Calculated properties

Q: What does derived from the RPA on a second structure type (on r2SCAN's orbitals) give for β-MnS (space group F$\bar{4}$3m)?
A: The absolute RPA energy difference from the rock-salt form is 19 meV per atom.